DFT results

tetragonal Cu2PoO4 in I41/a, No. 88 was studied in r2SCAN meta-GGA, where its G-modulus equals 63 GPa and its Young's modulus E equals 169 GPa. Within r2SCAN meta-GGA, tetragonal ordered ZnTe0.5S0.5 in I-42d, No. 122 is found to have a G-modulus of 30 GPa and a Young's modulus E of 78 GPa. hexagonal Zr4RbO2N3 in P63/mmc, No. 194 was studied in r2SCAN meta-GGA, where its G-modulus equals 96 GPa and its Young's modulus E equals 244 GPa. hexagonal W3HfNaSi8N16 in P-6m2, No. 187 was studied in r2SCAN meta-GGA, where its G-modulus equals 56 GPa and its Young's modulus E equals 142 GPa. trigonal V2TiN3 in P-3m1, No. 164 was studied in r2SCAN meta-GGA, where its G-modulus equals 187 GPa and its Young's modulus E equals 456 GPa. monoclinic AlAuF8 in P21, No. 4 was studied in r2SCAN+rVV10, where its G-modulus equals 20 GPa and its Young's modulus E equals 51 GPa. Within r2SCAN meta-GGA, tetragonal Sn3ZnNi4Ta2Hf2 in P-42m, No. 111 is found to have a G-modulus of 87 GPa and a Young's modulus E of 218 GPa. Within r2SCAN+U, Y5V2O12 in P-1 is found to have a G-modulus of 78 GPa and a Young's modulus E of 200 GPa. Within r2SCAN+rVV10, cubic TaAlBa2O6 in Fm-3m, No. 225 is found to have a G-modulus of 110 GPa and a Young's modulus E of 275 GPa. Within r2SCAN+rVV10, Ca3Au4(BF4)2F24 in P3 is found to have a G-modulus of 5 GPa and a Young's modulus E of 13 GPa. Within r2SCAN+U+rVV10, orthorhombic CuN2O6 in Pmc21, No. 26 is found to have a G-modulus of 8 GPa and a Young's modulus E of 21 GPa. Within r2SCAN+U, Ba2YFeO5 in P21/c is found to have a G-modulus of 41 GPa and a Young's modulus E of 106 GPa.